Task: estimate the AM05 result for Cs2GeTe2 (Ibam) (remark: doubtful: it includes the strain energy of another functional's geometry).
Answer: E_form -0.81 eV/atom